Calculated properties

Formula; Space group; Method; Energy of mixing from KInP and KInAs in the C2/m structure [meV/atom]
In2K2AsP; P-1; DFT-r2SCAN; 1.025